First-principles data

When Ge4MoSi4Ti2W [C222] is calculated with LDA, the density of states within about 0.4 eV of the Fermi level is 0.383 states/eV per atom.
When a neutral W vacancy (site 1 of 8) in W11Mo5 [Pm] (32-atom cell, W-rich) is calculated with BEEF-vdW (remark: doubtful: it includes the strain energy of another functional's geometry), the formation energy is 3.26 eV.
We ran optB88-vdW on Cl2HLa [R3m] (remark: doubtful: it includes the strain energy of another functional's geometry) and found that its formation energy is -2.10 eV per atom.
We ran r²SCAN on Nb substituting for Zr in ZrPdAs [P31m] (1 in 9) and found that its substitution energy is 1.52 eV.
When ordered Hf0.5Ti0.5S2 [Imma] is calculated with r²SCAN, the shear modulus (Hill average) is 34.46 GPa, the Young's modulus (Hill average) is 84.65 GPa, the Poisson's ratio (Hill average) is 0.228, the longitudinal speed of sound in a polycrystal is 4.614 km/s, the transverse speed of sound in a polycrystal is 2.738 km/s and the elastic Debye temperature is 325.4 K.
We ran SevenNet-0 (machine-learned potential) on SrCa2Te3 [Immm] and found that its volume is 34.5 Å³ per atom.
When the (010) face of CdPb5S6 [C2/m] (12.3 Å thick) is calculated with MACE-MPA-0 (machine-learned potential), the surface energy is 0.25 J/m².
When Co incorporated on the Cu sublattice in BCuS2 [I-42d] (1 in every 8 substituted) is calculated with DD-PBE0, the net spin moment of the cell is 2 μB and the largest spin moment on one atom is 1.737 μB.
When the (110) surface of Sc2RuCo [P4/mmm] (8.8 Å film) is calculated with GGA-PBEsol, the density of states within about 0.2 eV of the Fermi level is 1.036 states/eV per atom.
When a neutral Cd antisite on the K site (8-fold site) in CdCl6K4 [R-3c] (44-atom simulation cell) is calculated with HSE, the calculated widest gap near the Fermi level is 2.680 eV, the calculated gap between filled and empty levels is 1.323 eV, the net spin moment of the cell is 1 μB and the largest spin moment on one atom is 0.383 μB.
When the (11-20) face of CHf2N2V [P3m1] (4.7 Å thick) is calculated with PBEsol+DMFT, the largest lasting moment of a d shell in the paramagnet is 0.248 μB, the largest instantaneous moment of a d shell is 1.757 μB and the mass enhancement of the quasiparticles is 1.107.
When the (11-20) face of CCrTi [R3m] (8.9 Å thick) is calculated with MACE-MPA-0 (machine-learned potential), the surface energy is 2.61 J/m².
When the (001) face of Cl4Gd2S [C2/c] (6.8 Å thick) is calculated with MACE-MPA-0 (machine-learned potential), the surface energy is 0.51 J/m².
When Fe incorporated on the Ru sublattice in Ca2LaO6Ru [R-3] (1 in every 4 substituted) is calculated with PBEsol+SOC (remark: doubtful: the moment doesn't fit the electron count, so bands are partly filled on this k-mesh), the net spin moment of the cell is 11.86 μB, the largest spin moment on one atom is 2.398 μB and the largest orbital moment on one atom, in size is 0.034 μB.
We ran HSE on a neutral In antisite on the P site (site 2 of 2) in ordered InP0.5Sb0.5 [P-3m1] (36-atom simulation cell) and found that its density of states within about 0.4 eV of the Fermi level is 0.378 states/eV per atom.
We ran SevenNet-0 (machine-learned potential) on Sc2ZrAl5 [I4/mmm] and found that its formation energy is -0.48 eV per atom.
When Cu8PtTi2 [C2/m] is calculated with PET-OMat-S (machine-learned potential), the volume is 13.0 Å³ per atom.
We ran GGA-PBEsol on In incorporated on the Si sublattice in Ca2Pt6Si3 [P31m] (1 in every 9 substituted) and found that its substitution energy is 1.55 eV.
We ran r2SCAN+D3(BJ) on Cd incorporated on the Ga sublattice in AgGaP2Se6 [P-31c] (1 in every 4 substituted) and found that its substitution energy is 0.28 eV.
We ran GGA-PBEsol on Sr3In4Al2 [C2/m] and found that its volume is 28.0 Å³ per atom.
We ran LDA on Br incorporated on the S sublattice (site 1 of 8) in HfS8SnZr2 [P3m1] (1 in every 24 substituted) (remark: doubtful: the moment doesn't fit the electron count, so bands are partly filled on this k-mesh) and found that its net spin moment of the cell is 0.560 μB and its largest spin moment on one atom is 0.066 μB.
We ran HSE on the (100) face of Nb4Pt [Fmmm] (5.2 Å thick) and found that its work function is 3.88 eV.
We ran r2SCAN+rVV10 on Pt substituting for Co (site 1 of 2) in Ca3Co2O6 [R-3c] (1 in 8) and found that its net spin moment of the cell is 11 μB and its largest spin moment on one atom is 2.829 μB.
When a (100)-oriented slab of GeLa3N (roughly 10 angstroms thick, using the ordered phase's crystallographic axes, outermost lanthanum atoms replaced by lutetium) is calculated with LDA, the density of states within about 0.2 eV of the Fermi level is 0.654 states/eV per atom.
We ran r2SCAN+D3(BJ)-ATM on the (001) face of CN2Ti6 [P42/mnm] (13.7 Å thick) and found that its surface energy is 3.16 J/m².
When Ni incorporated on the Bi sublattice in Ba2BiO6Ta [R-3] (1 in every 4 substituted) is calculated with GGA-PBEsol (remark: doubtful: the moment doesn't fit the electron count, so bands are partly filled on this k-mesh), the net spin moment of the cell is 2.245 μB and the largest spin moment on one atom is 1.613 μB.
We ran SevenNet-0 (machine-learned potential) on Hg2In3Li3S2Se6 [P1] and found that its volume is 27.0 Å³ per atom.
We ran GGA-PBEsol on a neutral Ni antisite on the Ti site (next to 4 Co, 2 Ni and 5 Si) in CoNiSi2Ti2 [Pmc21] (24-atom simulation cell) (remark: doubtful: the average over energy may be far from the value at the Fermi level itself, and can even change the other way) and found that its density of states within about 0.4 eV of the Fermi level is 0.767 states/eV per atom.
We ran GGA-PBEsol on the (11-20) face of NaSe [P63/mmc] (11.6 Å thick) and found that its ionization energy is 4.15 eV.
We ran r²SCAN on the (11-20) face of InIr2O6 [P-31m] (10.2 Å thick) and found that its mean distance to the nearest neighbour is 1.961 Å, its distance between the film's outermost nuclei is 9.600 Å and its shortest distance between two atoms is 1.843 Å.
When IrLa4Ru [Cmmm] is calculated with OFR2, the density of states within about 0.2 eV of the Fermi level is 0.671 states/eV per atom.
We ran r²SCAN on the (110) face of ordered Mg0.75Zn0.25Au [P4/mmm] (9.2 Å thick) and found that its work function is 4.24 eV.